DFT results

* clean GaAs(001)-c(4×4)β, reaction Si2H6(g) → SiH3* + SiH3* (dissociative adsorption) at the two atoms of one dimer (bare As and bare As), the dimer is the middle one of its block, 1.28 nm² cell: r2SCAN+rVV10 Si-As distance at the transition state (a bond that the reaction forms, shorter of two) 2.46 Å, Si-As distance at the transition state (a bond that the reaction forms, longer of two) 2.89 Å, Si-Si distance at the transition state (a bond that the reaction breaks) 2.83 Å, lower bound on the transition state's imaginary frequency 236 cm-1